Formula, Space group, Theory, Mean interband ε2 from 800 to 2500 nm
hexagonal GaV4C2As, No. 187, DFT-r2SCAN, 39